Calculated properties

formula	space group	functional	heat of formation [eV/atom]
orthorhombic Al6Ca5O14	Cmc21, no. 36	r2SCAN	-3.31
cubic InPdSb	F-43m, no. 216	r2SCAN+rVV10	-0.40
triclinic BaP8	P-1, no. 2	r2SCAN	-0.41
rhombohedral TiNaSe2	R-3m, no. 166	r2SCAN	-1.40